Calculated properties

AlInS2 (R-3m) | GGA-PBEsol | cell volume per atom 19.8 Å³/atom
TiPdNiAl (P-6m2), (10-10)-plane biaxial strain: +1% | GGA-PBEsol | cell volume per atom 14.4 Å³/atom
Nd2MnO4 (I4/mmm) | r2SCAN meta-GGA | cell volume per atom 14.0 Å³/atom
Sc2MnAgC (P4/mmm) | BLYP | cell volume per atom 16.7 Å³/atom